First-principles data

a free-standing (111) film of 3 cation layers cut from polar orthorhombic (Pca21) HfO2, polar axis c, bare / r2SCAN+rVV10 (remark: not checked against measurements) / average bond length of 2-fold coordinated O at the negative polar surface: 1.98 Å / average Bader charge of O bonded to 2 cations at the negative polar face: -1.25 e / average bond length of 3-fold coordinated O at the negative polar surface: 2.13 Å / average Bader charge of O bonded to 3 cations at the negative polar face: -1.33 e / average bond length of 4-fold coordinated O at the negative polar surface: 2.19 Å / average Bader charge of O bonded to 4 cations at the negative polar face: -1.33 e
vacuum-separated Hf0.5Zr0.5O2 (001) slab containing 6 cation planes and constructed from the non-centrosymmetric orthorhombic structure (space group Pca2_1), polar axis c, Hf and Zr in alternate planes, at +1.5% biaxial strain, bare, faces named by its polarization as cut / r2SCAN+rVV10 (remark: not checked against measurements; the film left that phase as it relaxed, and what it became depends on the search) / average bond length of 2-fold coordinated O at the negative polar surface: 1.97 Å / average Bader charge of O bonded to 2 cations at the negative polar face: -1.21 e / average bond length of 4-fold coordinated O at the negative polar surface: 2.24 Å / average Bader charge of O bonded to 4 cations at the negative polar face: -1.38 e
vacuum-separated ZrO2 (011) slab containing 8 cation planes and constructed from the non-centrosymmetric orthorhombic structure (space group Pca2_1), polar axis c, at +3% biaxial strain, with 1 × (OH⁻ added on the positive face and H⁺ added on the negative face) per 40 Å² cell / r2SCAN+rVV10 (remark: not checked against measurements) / average bond length of 2-fold coordinated O at the negative polar surface: 2.08 Å / average Bader charge of O bonded to 2 cations at the negative polar face: -1.32 e / average bond length of 3-fold coordinated O at the negative polar surface: 2.15 Å / average Bader charge of O bonded to 3 cations at the negative polar face: -1.32 e / mean bond length ⟨d⟩ between OH and its 2 cation neighbours on the face with negative bound charge: 2.24 Å / ⟨q_Bader⟩ for OH coordinated by 2 cations on the negative polar face: -0.72 e